compound; symmetry; case; method; result
palladium nickel silicide (PdNi3Si4); Pm, No. 6; -; PET-OMat-S (machine-learned potential); minimum optical phonon frequency ω_min at the Γ point (imaginary modes negative) 125.4 cm-1
tetragonal SnO; -; -; LDA; minimum optical phonon frequency ω_min at the Γ point (imaginary modes negative) 114.4 cm-1
tetragonal YOCl; -; biaxially strained by +3% in the (001) plane, cell otherwise fixed; PBEsol; "minimum optical phonon frequency ω_min at the Γ point (imaginary modes negative) 60.10 cm-1; direction-averaged optical dielectric constant 4.341; static refractive index n(0) averaged over directions 2.084; signed birefringence (nε − nω) -0.072"
ordered Ga0.5In0.5P0.25Sb0.75; R3m, No. 160; -; MACE-MPA-0 (machine-learned potential); minimum optical phonon frequency ω_min at the Γ point (imaginary modes negative) 32.14 cm-1
CrNbO4; Cmmm; -; PBE; minimum optical phonon frequency ω_min at the Γ point (imaginary modes negative) -100.4 cm-1
PaOBr3; C2/m, No. 12; [100]–[010] shear strain: +3.6%; CHGNet 0.3.0+D3(BJ) (machine-learned potential); minimum optical phonon frequency ω_min at the Γ point (imaginary modes negative) 21.25 cm-1
Zr2WSiO8; R3m, No. 160; -; PET-OMat-S (machine-learned potential); minimum optical phonon frequency ω_min at the Γ point (imaginary modes negative) -102.7 cm-1
GeTe; -; freestanding sheet, isotropic in-plane strain of -1%; PBEsol; minimum optical phonon frequency ω_min at the Γ point (imaginary modes negative) 45.47 cm-1